First-principles data

HSE06 run on W on Ga's site with added H near the interface of amorphous Al2O3 on amorphous InGa3Zn2O8, 6.3 Å into the amorphous InGa3Zn2O8 from interface 1 (remark: one site in one model; includes a wider rearrangement of the stack; an unsure charge correction; not checked against measurements) finished: binding energy (positive if bound) relative to interstitial H 5.5 Å into the amorphous InGa3Zn2O8 (Fermi level at the VBM of amorphous InGa3Zn2O8) = 0.94 eV, binding energy (positive if bound) relative to interstitial H 5.5 Å into the amorphous InGa3Zn2O8 (Fermi level at the CBM of amorphous InGa3Zn2O8) = 0.71 eV